Crystal  Symmetry  Theory  Theoretical bandgap energy [eV]
Li2AlCrO4  R-3m  DFT-HSE06  5.2